Formula; Space group; Case; Functional; Remark; Result
lanthanum zirconium selenide (La₂ZrSe₅); No. 62; -; r²SCAN; -; bulk modulus 66 GPa
2H-WSe2; P63/mmc; Bi on Se's site; the study of a defect (r²SCAN+rVV10, against HSE06's band edges); -; formation energy of the defect with the Fermi level at mid-gap, under growth conditions that favour it 1.33 eV
B-Nb₂O₅; No. 15; Naᵢ; r²SCAN, against HSE06's band edges; -; "donor level below the CBM 0.22 eV; trap depth of the deepest defect level, relative to the nearest band edge 0.22 eV"
rhodium tin arsenide (Rh₂SnAs); No. 14; (2 1 0) surface; r²SCAN; -; work function Φ 4.7 eV
TiGeTe₄; No. 36; -; HSE06 with spin-orbit coupling; -; "difference between the direct and fundamental band gaps (HSE06+SOC) 0.08 eV; spin–orbit lowering of the HSE06 gap Eg 0.12 eV"
Ag2CdSiSeS3; Pc; -; HSE06; -; computed band gap 2.4 eV
intermetallic Tb₂Ag₂Zn₁₅; No. 166; (0001) surface; RPBE; relaxed again to a volume 8% larger than its try's; C adsorption energy (RPBE) 2.31 eV
zirconium tin oxide (ZrSnO₄); No. 65; Fᵢ; r²SCAN, against HSE06's band edges; -; "donor level below the CBM 1.98 eV; trap depth of the deepest defect level, relative to the nearest band edge 1.92 eV; acceptor level position above Ev 1.92 eV"